Relaxed structures from a DFT study of one Kr atom on free-standing monolayer h-BN with a 16-atom hole (four rings, fused as in pyrene) whose 10 rim atoms each carry one H; the relaxed defect's two sides differ

They can include metastable forms, forms that only their symmetry keeps from distorting, and reference structures, such as a clean host or a free molecule. Many lattices were held, and may come from another functional. Learned potentials proposed many of the starting structures, and made any amorphous part.

A sheet (56 B, 10 H, 1 Kr and 56 N atoms), relaxed in r2SCAN+rVV10:
123
Lattice="19.9864 0 0 -9.9932 17.3087 0 0 0 14" pbc="T T F"
H 2.138 1.883 5.215
H 0.622 3.008 5.158
H 18.107 3.009 5.236
N 0.617 4.015 5.211
N 4.384 1.804 5.345
B 3.147 2.522 5.273
N -1.877 4.015 5.281
N 3.127 3.951 5.282
B -0.629 4.7 5.281
B 1.869 4.683 5.278
H -6.667 17.122 5.345
B 4.383 0.371 5.388
B 5.636 2.527 5.402
N 5.625 3.965 5.401
B 4.374 4.683 5.361
B 16.861 4.683 5.405
N -0.629 6.142 5.37
N 1.874 6.127 5.361
N 4.372 6.124 5.413
B 3.12 6.846 5.425
B -1.878 6.851 5.441
B 0.623 6.851 5.401
B 6.868 0.357 5.497
N 6.874 1.799 5.464
H 16.619 1.934 5.547
B 8.122 2.519 5.507
N 8.119 3.961 5.509
N 15.605 3.956 5.488
B 6.872 4.685 5.473
B 14.357 4.683 5.537
N -3.13 6.127 5.455
N 6.868 6.124 5.512
N 14.36 6.123 5.543
B 5.618 6.845 5.496
B 15.611 6.845 5.523
N -1.879 8.292 5.506
N 0.622 8.292 5.481
N 3.12 8.287 5.506
B -0.629 9.01 5.519
B 1.87 9.009 5.526
N -4.384 16.951 5.481
B 9.364 0.353 5.573
B 11.862 0.351 5.646
N 9.367 1.796 5.553
N 11.861 1.796 5.62
N 14.361 1.801 5.644
B 10.615 2.517 5.58
B 13.107 2.518 5.613
B 15.582 2.532 5.559
N 10.614 3.959 5.572
N 13.111 3.959 5.576
B 9.367 4.681 5.553
B 11.862 4.68 5.579
N 9.365 6.122 5.578
N 11.863 6.121 5.589
B 8.116 6.843 5.574
B 10.614 6.841 5.606
B 13.112 6.842 5.585
N -4.377 8.287 5.565
N 5.618 8.285 5.567
N 8.115 8.283 5.629
N 10.613 8.281 5.648
N 13.112 8.283 5.618
B -3.127 9.009 5.557
B 4.368 9.007 5.573
B 6.865 9.006 5.636
B 14.361 9.006 5.611
N -5.628 10.448 5.645
N 1.869 10.45 5.591
N 4.368 10.448 5.645
N -3.129 10.451 5.598
N -0.63 10.451 5.572
B -4.376 11.17 5.631
B -1.879 11.172 5.595
B 0.619 11.171 5.598
B 3.117 11.169 5.643
N -4.377 12.61 5.638
N -1.88 12.614 5.61
N 0.618 12.613 5.63
B -3.13 13.336 5.611
B -0.631 13.334 5.617
N -5.582 14.752 5.611
N -3.125 14.78 5.582
N -0.631 14.778 5.613
H -6.454 15.255 5.609
B -4.377 15.499 5.556
B -1.879 15.499 5.579
B 0.618 15.497 5.637
N -1.879 16.943 5.55
N 0.618 16.941 5.62
B 14.361 0.35 5.729
B 9.363 8.999 5.672
B 11.864 8.999 5.659
N 6.867 10.446 5.708
N 9.363 10.44 5.735
N 11.863 10.44 5.705
B 5.616 11.169 5.711
B 13.11 11.166 5.692
N -6.887 12.613 5.72
N 3.115 12.609 5.692
B -5.626 13.335 5.66
B 1.867 13.333 5.668
N 1.863 14.775 5.679
B 3.112 15.495 5.723
N 3.114 16.941 5.702
B 10.614 11.148 5.754
B 8.116 11.164 5.762
N 5.616 12.607 5.776
N 8.127 12.611 5.837
N 10.615 12.594 5.819
B 4.363 13.329 5.752
B 6.865 13.335 5.843
B 11.855 13.311 5.8
N 4.352 14.768 5.779
B 5.602 15.489 5.844
N 5.572 16.913 5.837
H 16.436 0.109 5.864
B 9.374 13.307 5.87
H -8.177 14.504 5.852
H 9.423 14.5 5.934
N 6.819 14.753 5.9
H 7.694 15.252 5.94
Kr 3.937 4.669 8.842

A sheet (56 B, 10 H, 1 Kr and 56 N atoms), relaxed in r2SCAN+rVV10:
123
Lattice="19.9864 0 0 -9.9932 17.3087 0 0 0 14" pbc="T T F"
Kr 19.426 0.342 6.432
H 16.447 0.113 7.286
B 14.367 0.356 7.33
N 14.364 1.809 7.324
H 16.621 1.944 7.281
B 15.586 2.541 7.313
N 15.609 3.965 7.34
N 5.582 16.918 7.309
B 11.868 0.358 7.392
N 9.373 1.803 7.443
N 11.866 1.803 7.382
B 10.62 2.523 7.411
B 13.111 2.526 7.356
H 18.118 3.008 7.365
N -1.868 4.015 7.378
N 10.62 3.966 7.41
N 13.115 3.967 7.367
B -0.621 4.7 7.419
B 9.373 4.687 7.441
B 11.867 4.688 7.395
B 14.361 4.691 7.363
B 16.869 4.689 7.366
N -3.123 6.133 7.391
N -0.621 6.144 7.432
N 11.869 6.129 7.412
N 14.365 6.131 7.386
B 10.62 6.848 7.441
B 13.118 6.85 7.41
B -1.871 6.856 7.421
B 15.617 6.852 7.4
N -4.37 8.294 7.427
N -1.872 8.297 7.443
N 13.119 8.29 7.436
B -3.12 9.016 7.444
B 14.368 9.013 7.444
N 3.122 12.616 7.447
N 5.625 12.616 7.44
B 1.874 13.339 7.449
B 4.371 13.337 7.424
B 6.874 13.344 7.426
N 1.871 14.782 7.428
N 4.361 14.775 7.387
N 6.831 14.762 7.369
H 7.705 15.263 7.359
B 0.625 15.503 7.446
B 3.12 15.501 7.392
B 5.612 15.496 7.352
N 0.625 16.947 7.431
N 3.12 16.947 7.368
B 4.389 0.377 7.547
B 6.875 0.363 7.506
B 9.371 0.359 7.455
N 4.389 1.809 7.536
N 6.88 1.805 7.497
B 3.15 2.526 7.537
B 5.641 2.533 7.511
B 8.129 2.525 7.467
H 0.627 3.003 7.451
N 0.623 4.011 7.451
N 3.131 3.953 7.507
N 5.63 3.969 7.5
N 8.125 3.967 7.463
B 1.873 4.683 7.48
B 4.378 4.687 7.5
B 6.878 4.691 7.481
N 1.879 6.129 7.477
N 4.377 6.127 7.492
N 6.875 6.13 7.48
N 9.372 6.128 7.451
B 3.125 6.85 7.486
B 8.123 6.849 7.471
B 0.628 6.854 7.46
B 5.624 6.85 7.489
N 0.629 8.296 7.468
N 3.127 8.292 7.484
N 5.625 8.292 7.49
N 8.122 8.29 7.481
N 10.62 8.289 7.462
B -0.622 9.016 7.462
B 1.877 9.015 7.477
B 4.375 9.013 7.485
B 6.873 9.013 7.485
B 9.37 9.007 7.478
B 11.87 9.006 7.462
N 9.371 10.448 7.489
N 11.87 10.448 7.488
N -5.621 10.455 7.472
N -3.121 10.457 7.466
N -0.623 10.458 7.473
N 1.876 10.456 7.475
N 4.375 10.455 7.475
N 6.875 10.455 7.478
B -4.369 11.176 7.48
B -1.871 11.178 7.477
B 0.627 11.177 7.475
B 3.125 11.176 7.467
B 5.624 11.178 7.466
B 8.124 11.174 7.479
B 10.621 11.157 7.496
B 13.117 11.173 7.492
N -6.88 12.62 7.515
N -4.369 12.615 7.503
N -1.872 12.62 7.49
N 0.626 12.619 7.473
N 8.135 12.621 7.467
N 10.621 12.604 7.511
B -5.617 13.34 7.519
B -3.121 13.341 7.501
B -0.623 13.341 7.481
B 9.38 13.318 7.497
B 11.861 13.32 7.524
H -8.174 14.515 7.54
H 9.429 14.513 7.511
N -5.573 14.756 7.538
N -3.116 14.785 7.51
N -0.623 14.784 7.477
B -4.368 15.503 7.528
B -1.87 15.504 7.493
N -1.872 16.949 7.489
N -4.376 16.957 7.53
H 2.14 1.887 7.562
H -6.445 15.26 7.55
H -6.664 17.13 7.568
